Calculations on an isolated pair of neutral Te and Bi atoms (lowest electronic state found, relative to the separate atoms) with scalar-relativistic MP2 (remark: not checked against measurements; lacks spin-orbit coupling, which matters here) yield an interaction energy at a separation of 1.2 Å of 161.4 eV, an interaction energy at a separation of 1.3 Å of 106.6 eV, an interaction energy at a separation of 1.4 Å of 71.11 eV, an interaction energy at a separation of 1.5 Å of 47.55 eV, an interaction energy at a separation of 1.6 Å of 31.56 eV and an interaction energy at a separation of 1.8 Å of 12.85 eV.

With scalar-relativistic ωB97M-V, we obtain for an isolated pair of neutral Ru and Os atoms (lowest electronic state found, relative to the separate atoms) (remark: not checked against measurements) an interaction energy at a separation of 0.9 Å of 391.7 eV and an interaction energy at a separation of 1 Å of 232.8 eV.

Calculations on the isolated neutral Mg–Cd diatomic system (lowest-lying state found, measured from the free-atom dissociation limit) with scalar-relativistic r²SCAN (remark: not checked against measurements) yield an interaction energy at a separation of 1.8 Å of 5.519 eV, an interaction energy at a separation of 2 Å of 2.936 eV, an interaction energy at a separation of 2.2 Å of 1.514 eV, an interaction energy at a separation of 2.4 Å of 0.723 eV, an interaction energy at a separation of 2.6 Å of 0.291 eV and an interaction energy at a separation of 2.8 Å of 0.065 eV.

With scalar-relativistic r²SCAN, we obtain for the isolated neutral F–La diatomic system (lowest-lying state found, measured from the free-atom dissociation limit) (remark: not checked against measurements; r2SCAN's free La atom has a configuration that isn't the lowest in CCSD(T)) an interaction energy at a separation of 0.8 Å of 199.0 eV, an interaction energy at a separation of 0.9 Å of 115.7 eV, an interaction energy at a separation of 1 Å of 66.40 eV, an interaction energy at a separation of 1.1 Å of 37.48 eV, an interaction energy at a separation of 1.2 Å of 20.38 eV and an interaction energy at a separation of 1.3 Å of 10.01 eV.

With scalar-relativistic PBE0, we obtain for an isolated pair of neutral Ar and Ru atoms (lowest electronic state found, relative to the separate atoms) (remark: not checked against measurements) an interaction energy at a separation of 2 Å of 2.053 eV, an interaction energy at a separation of 2.2 Å of 1.216 eV, an interaction energy at a separation of 2.4 Å of 0.615 eV, an interaction energy at a separation of 2.6 Å of 0.327 eV, an interaction energy at a separation of 2.8 Å of 0.179 eV and an interaction energy at a separation of 3 Å of 0.099 eV.

With scalar-relativistic r²SCAN, we obtain for the isolated neutral P–Te diatomic system (lowest-lying state found, measured from the free-atom dissociation limit) (remark: not checked against measurements) an interaction energy at a separation of 0.25 Å of 8247.9 eV, an interaction energy at a separation of 0.3 Å of 5507.7 eV, an interaction energy at a separation of 0.35 Å of 3791.7 eV, an interaction energy at a separation of 0.4 Å of 2666.4 eV, an interaction energy at a separation of 0.45 Å of 1930.9 eV and an interaction energy at a separation of 0.5 Å of 1440.4 eV.

Calculations on the isolated neutral Br–Te diatomic system (lowest-lying state found, measured from the free-atom dissociation limit) with scalar-relativistic r²SCAN (remark: not checked against measurements) yield an interaction energy at a separation of 1.3 Å of 65.95 eV, an interaction energy at a separation of 1.4 Å of 44.03 eV, an interaction energy at a separation of 1.5 Å of 28.77 eV, an interaction energy at a separation of 1.6 Å of 18.18 eV, an interaction energy at a separation of 1.8 Å of 5.919 eV and an interaction energy at a separation of 2 Å of 0.399 eV.

Calculations on the isolated neutral He–Nb diatomic system (lowest-lying state found, measured from the free-atom dissociation limit) with scalar-relativistic Hartree-Fock (remark: not checked against measurements) yield an interaction energy at a separation of 0.3 Å of 747.3 eV, an interaction energy at a separation of 0.35 Å of 537.2 eV, an interaction energy at a separation of 0.4 Å of 391.5 eV, an interaction energy at a separation of 0.45 Å of 288.2 eV, an interaction energy at a separation of 0.5 Å of 214.7 eV and an interaction energy at a separation of 0.6 Å of 124.2 eV.

Calculations on an isolated pair of neutral Co and Ni atoms (lowest electronic state found, relative to the separate atoms) with scalar-relativistic Hartree-Fock (remark: not checked against measurements) yield an interaction energy at a separation of 1.2 Å of 33.70 eV, an interaction energy at a separation of 1.3 Å of 22.98 eV, an interaction energy at a separation of 1.4 Å of 15.87 eV, an interaction energy at a separation of 1.5 Å of 11.35 eV, an interaction energy at a separation of 1.6 Å of 8.372 eV and an interaction energy at a separation of 1.8 Å of 4.597 eV.

Calculations on the isolated neutral S–Pb diatomic system (lowest-lying state found, measured from the free-atom dissociation limit) with scalar-relativistic ωB97M-V (remark: not checked against measurements; lacks spin-orbit coupling, which matters here) yield an interaction energy at a separation of 1.6 Å of 8.711 eV, an interaction energy at a separation of 1.8 Å of 0.138 eV, an interaction energy at a separation of 2 Å of -3.437 eV and an interaction energy at a separation of 2.2 Å of -4.519 eV.

With scalar-relativistic PBE0, we obtain for the isolated neutral Ne–Pd diatomic system (lowest-lying state found, measured from the free-atom dissociation limit) (remark: not checked against measurements) an interaction energy at a separation of 0.2 Å of 8576.8 eV, an interaction energy at a separation of 0.25 Å of 5280.2 eV, an interaction energy at a separation of 0.3 Å of 3443.0 eV, an interaction energy at a separation of 0.35 Å of 2369.3 eV, an interaction energy at a separation of 0.4 Å of 1700.7 eV and an interaction energy at a separation of 0.45 Å of 1242.1 eV.

With scalar-relativistic ωB97M-V, we obtain for an isolated pair of neutral Rb and Re atoms (lowest electronic state found, relative to the separate atoms) (remark: not checked against measurements; lacks spin-orbit coupling, which matters here) an interaction energy at a separation of 3 Å of 0.011 eV.

With scalar-relativistic Hartree-Fock, we obtain for the isolated neutral Kr–Sb diatomic system (lowest-lying state found, measured from the free-atom dissociation limit) (remark: not checked against measurements) an interaction energy at a separation of 3.5 Å of 0.227 eV and an interaction energy at a separation of 3.75 Å of 0.118 eV.

Calculations on an isolated pair of neutral Hg and Tl atoms (lowest electronic state found, relative to the separate atoms) with scalar-relativistic ωB97M-V (remark: not checked against measurements; lacks spin-orbit coupling, which matters here) yield an interaction energy at a separation of 2 Å of 6.102 eV, an interaction energy at a separation of 2.2 Å of 2.464 eV, an interaction energy at a separation of 2.4 Å of 0.877 eV, an interaction energy at a separation of 2.6 Å of 0.200 eV and an interaction energy at a separation of 2.8 Å of -0.071 eV.

Calculations on the isolated neutral N–Nb diatomic system (lowest-lying state found, measured from the free-atom dissociation limit) with scalar-relativistic CCSD(T) (remark: not checked against measurements) yield an interaction energy at a separation of 0.3 Å of 2351.6 eV, an interaction energy at a separation of 0.35 Å of 1600.0 eV, an interaction energy at a separation of 0.4 Å of 1124.7 eV, an interaction energy at a separation of 0.45 Å of 815.1 eV, an interaction energy at a separation of 0.5 Å of 605.9 eV and an interaction energy at a separation of 0.6 Å of 348.5 eV.

With scalar-relativistic PBE0, we obtain for the isolated neutral Ca–Rb diatomic system (lowest-lying state found, measured from the free-atom dissociation limit) (remark: not checked against measurements) an interaction energy at a separation of 0.6 Å of 771.8 eV, an interaction energy at a separation of 0.7 Å of 486.1 eV, an interaction energy at a separation of 0.8 Å of 318.9 eV, an interaction energy at a separation of 0.9 Å of 211.7 eV, an interaction energy at a separation of 1 Å of 141.8 eV and an interaction energy at a separation of 1.1 Å of 98.44 eV.

With scalar-relativistic PBE0, we obtain for the isolated neutral Zr–Re diatomic system (lowest-lying state found, measured from the free-atom dissociation limit) (remark: not checked against measurements; lacks spin-orbit coupling, which matters here) an interaction energy at a separation of 1.1 Å of 131.1 eV, an interaction energy at a separation of 1.2 Å of 77.97 eV, an interaction energy at a separation of 1.3 Å of 45.14 eV, an interaction energy at a separation of 1.4 Å of 24.77 eV, an interaction energy at a separation of 1.5 Å of 12.30 eV and an interaction energy at a separation of 1.6 Å of 4.908 eV.

Calculations on an isolated pair of neutral Zn and Ba atoms (lowest electronic state found, relative to the separate atoms) with scalar-relativistic LDA (remark: not checked against measurements) yield an interaction energy at a separation of 1.3 Å of 49.71 eV, an interaction energy at a separation of 1.4 Å of 33.91 eV, an interaction energy at a separation of 1.5 Å of 23.34 eV, an interaction energy at a separation of 1.6 Å of 16.21 eV, an interaction energy at a separation of 1.8 Å of 8.083 eV and an interaction energy at a separation of 2 Å of 4.200 eV.

Calculations on the isolated neutral Ne–V diatomic system (lowest-lying state found, measured from the free-atom dissociation limit) with scalar-relativistic CCSD(T) (remark: not checked against measurements) yield an interaction energy at a separation of 0.9 Å of 69.58 eV, an interaction energy at a separation of 1 Å of 46.69 eV, an interaction energy at a separation of 1.1 Å of 30.67 eV, an interaction energy at a separation of 1.2 Å of 19.58 eV, an interaction energy at a separation of 1.3 Å of 12.39 eV and an interaction energy at a separation of 1.4 Å of 7.856 eV.

With scalar-relativistic MP2, we obtain for the isolated neutral C–Zn diatomic system (lowest-lying state found, measured from the free-atom dissociation limit) (remark: not checked against measurements) an interaction energy at a separation of 0.9 Å of 43.16 eV, an interaction energy at a separation of 1 Å of 27.40 eV, an interaction energy at a separation of 1.1 Å of 17.24 eV, an interaction energy at a separation of 1.2 Å of 10.17 eV, an interaction energy at a separation of 1.3 Å of 5.653 eV and an interaction energy at a separation of 1.4 Å of 3.326 eV.

With scalar-relativistic PBE0, we obtain for an isolated pair of neutral Ge and Mo atoms (lowest electronic state found, relative to the separate atoms) (remark: not checked against measurements) an interaction energy at a separation of 1.3 Å of 41.02 eV, an interaction energy at a separation of 1.4 Å of 25.70 eV, an interaction energy at a separation of 1.5 Å of 15.70 eV, an interaction energy at a separation of 1.6 Å of 9.161 eV, an interaction energy at a separation of 1.8 Å of 2.141 eV and an interaction energy at a separation of 2 Å of -0.610 eV.

With scalar-relativistic PBE0, we obtain for the isolated neutral Se–Re diatomic system (lowest-lying state found, measured from the free-atom dissociation limit) (remark: not checked against measurements; lacks spin-orbit coupling, which matters here) an interaction energy at a separation of 1 Å of 199.2 eV, an interaction energy at a separation of 1.1 Å of 125.9 eV, an interaction energy at a separation of 1.2 Å of 80.03 eV, an interaction energy at a separation of 1.3 Å of 50.27 eV, an interaction energy at a separation of 1.4 Å of 30.51 eV and an interaction energy at a separation of 1.5 Å of 17.75 eV.

Calculations on the isolated neutral Be–Hf diatomic system (lowest-lying state found, measured from the free-atom dissociation limit) with scalar-relativistic MP2 (remark: not checked against measurements; lacks spin-orbit coupling, which matters here) yield an interaction energy at a separation of 1.3 Å of 9.465 eV, an interaction energy at a separation of 1.4 Å of 6.408 eV, an interaction energy at a separation of 1.5 Å of 4.412 eV, an interaction energy at a separation of 1.6 Å of 3.038 eV, an interaction energy at a separation of 1.8 Å of 1.404 eV and an interaction energy at a separation of 2 Å of 0.344 eV.

With scalar-relativistic CCSD(T), we obtain for an isolated pair of neutral P and V atoms (lowest electronic state found, relative to the separate atoms) (remark: not checked against measurements) an interaction energy at a separation of 1.8 Å of -1.399 eV and an interaction energy at a separation of 2 Å of -2.335 eV.

Calculations on an isolated pair of neutral C and Pd atoms (lowest electronic state found, relative to the separate atoms) with scalar-relativistic PBE0 (remark: not checked against measurements) yield an interaction energy at a separation of 1 Å of 29.21 eV, an interaction energy at a separation of 1.1 Å of 15.05 eV, an interaction energy at a separation of 1.2 Å of 6.793 eV, an interaction energy at a separation of 1.3 Å of 1.965 eV, an interaction energy at a separation of 1.4 Å of -0.792 eV and an interaction energy at a separation of 1.5 Å of -2.265 eV.

Calculations on an isolated pair of neutral Ti and Hf atoms (lowest electronic state found, relative to the separate atoms) with scalar-relativistic LDA (remark: not checked against measurements) yield an interaction energy at a separation of 0.3 Å of 8884.1 eV, an interaction energy at a separation of 0.35 Å of 5910.6 eV, an interaction energy at a separation of 0.4 Å of 4027.4 eV, an interaction energy at a separation of 0.45 Å of 2796.6 eV, an interaction energy at a separation of 0.5 Å of 1991.3 eV and an interaction energy at a separation of 0.6 Å of 1079.3 eV.

Calculations on the isolated neutral B–Os diatomic system (lowest-lying state found, measured from the free-atom dissociation limit) with scalar-relativistic PBE0 (remark: not checked against measurements; lacks spin-orbit coupling, which matters here) yield an interaction energy at a separation of 0.7 Å of 188.8 eV, an interaction energy at a separation of 0.8 Å of 110.0 eV, an interaction energy at a separation of 0.9 Å of 64.50 eV, an interaction energy at a separation of 1 Å of 37.53 eV, an interaction energy at a separation of 1.1 Å of 20.19 eV and an interaction energy at a separation of 1.2 Å of 9.698 eV.

Calculations on an isolated pair of neutral Al and Os atoms (lowest electronic state found, relative to the separate atoms) with scalar-relativistic CCSD(T) (remark: not checked against measurements; lacks spin-orbit coupling, which matters here) yield an interaction energy at a separation of 0.9 Å of 180.0 eV, an interaction energy at a separation of 1 Å of 113.3 eV, an interaction energy at a separation of 1.1 Å of 71.57 eV, an interaction energy at a separation of 1.2 Å of 45.76 eV, an interaction energy at a separation of 1.3 Å of 29.68 eV and an interaction energy at a separation of 1.4 Å of 18.79 eV.

Calculations on the isolated neutral Ca–Sc diatomic system (lowest-lying state found, measured from the free-atom dissociation limit) with scalar-relativistic ωB97M-V (remark: not checked against measurements) yield an interaction energy at a separation of 1.8 Å of 5.143 eV, an interaction energy at a separation of 2 Å of 3.043 eV, an interaction energy at a separation of 2.2 Å of 2.066 eV, an interaction energy at a separation of 2.4 Å of 1.274 eV, an interaction energy at a separation of 2.6 Å of 0.800 eV and an interaction energy at a separation of 2.8 Å of 0.555 eV.

With scalar-relativistic r²SCAN, we obtain for an isolated pair of neutral P and Tl atoms (lowest electronic state found, relative to the separate atoms) (remark: not checked against measurements) an interaction energy at a separation of 0.25 Å of 11220.1 eV, an interaction energy at a separation of 0.3 Å of 7201.1 eV, an interaction energy at a separation of 0.35 Å of 4861.2 eV, an interaction energy at a separation of 0.4 Å of 3390.9 eV, an interaction energy at a separation of 0.45 Å of 2415.0 eV and an interaction energy at a separation of 0.5 Å of 1757.0 eV.

With scalar-relativistic LDA, we obtain for the isolated neutral Si–Mo diatomic system (lowest-lying state found, measured from the free-atom dissociation limit) (remark: not checked against measurements) an interaction energy at a separation of 1.8 Å of -1.331 eV, an interaction energy at a separation of 2 Å of -3.014 eV and an interaction energy at a separation of 2.2 Å of -3.267 eV.

Calculations on the isolated neutral Zn–Y diatomic system (lowest-lying state found, measured from the free-atom dissociation limit) with scalar-relativistic CCSD(T) (remark: not checked against measurements) yield an interaction energy at a separation of 1.5 Å of 18.05 eV, an interaction energy at a separation of 1.6 Å of 12.77 eV, an interaction energy at a separation of 2 Å of 3.414 eV, an interaction energy at a separation of 2.2 Å of 1.769 eV, an interaction energy at a separation of 2.6 Å of 0.247 eV and an interaction energy at a separation of 2.8 Å of -0.008 eV.